When a Zn atom (neighbours O at 1.92, 1.99, 2.02 and 2.22 Å; nearest metal In at 2.95 Å) in amorphous InGaZnO4 of low density (5.53 g/cm³) (defect-free, quenched sample 2) is calculated with HSE06 ΔSCF on r2SCAN geometries (remark: not checked against measurements; a learned potential made the glass), the core-level Zn 2p binding-energy shift (relative to its element's mean in the defect-free film) is 0.00 eV.